Formula & System & Theory & Remark & Result \\
\hline
glassy Y$_{2}$O$_{3}$ & silicon substituting for oxygen (SiO), site-to-site average & HSE06 & this method failed its lab check; a learned potential made the glass & transition level ε(2+/+) measured from the VBM 3.71 eV; transition level ε(2+/+) measured down from the CBM 1.49 eV; transition level ε(+/0) measured from the VBM 3.30 eV; transition level ε(+/0) measured down from the CBM 1.89 eV; transition level ε(0/−) measured from the VBM 4.22 eV; transition level ε(0/−) measured down from the CBM 0.98 eV \\
glassy HfO$_{2}$ & platinum substituting for hafnium (PtHf), site-to-site average & HSE06 & this method failed its lab check; a learned potential made the glass & transition level ε(+/0) measured from the VBM 1.00 eV; transition level ε(+/0) measured down from the CBM 4.61 eV; transition level ε(0/−) measured from the VBM 2.74 eV; transition level ε(0/−) measured down from the CBM 2.88 eV; transition level ε(−/2−) measured from the VBM 2.17 eV; transition level ε(−/2−) measured down from the CBM 3.45 eV \\